crystal	symmetry	case	method	remark	substitution energy [eV]
orthorhombic titanium molybdenum silicide (TiMoSi)	Pnma, orthorhombic	Pt replacing Mo (Pt_Mo), 1 in 8	TM	doubtful: it includes the strain energy of another functional's geometry	-0.08
stannite Cu2CdGeTe4	-	In replacing Cd (In_Cd), 1 in 5	vdW-DF3-opt1	doubtful: it includes the strain energy of another functional's geometry	0.18